Calculated properties

Q: What does AM05 give for an Au$_\text{Pb}$ center in rock-salt PbSe [Fm$\bar{3}$m] (1/16 substitution) (remark: doubtful: it includes the strain energy of another functional's geometry)?
A: The energy of substitution is 2.34 eV.

Q: What does r²SCAN give for a Li$_\text{Cu}$ center in Cu$_{2}$Sc [I4/mmm] (1/18 substitution) (remark: doubtful: it includes the strain energy of another functional's geometry)?
A: The energy of substitution is 0.56 eV.

Task: estimate the PET-OMat-S (machine-learned potential) result for a Ga$_\text{Si}$ center (11-fold site) in Al$_{2}$Fe$_{3}$Si$_{3}$ [P$\bar{1}$] (1/12 substitution).
Answer: energy of substitution 0.82 eV

Task: estimate the LDA result for a S$_\text{N}$ center (site 1 of 2) in phenacite-type Ge$_{3}$N$_{4}$ (1/16 substitution) (remark: doubtful: it includes the strain energy of another functional's geometry).
Answer: energy of substitution 3.50 eV